Simulation summary

Aurivillius-phase Bi2W2O9 [Pbcn] by r2SCAN → Bi 6s PDOS per atom integrated over occupied states 1.8, bismuth 6s band centre (filled states only, valence band top at zero) -7.85 eV, Bi 6p PDOS per atom integrated over occupied states 1.3, bismuth 6p band centre (filled states only, valence band top at zero) -3.27 eV, W 5d PDOS per atom integrated over occupied states 3.1, tungsten 5d band centre (filled states only, valence band top at zero) -4.45 eV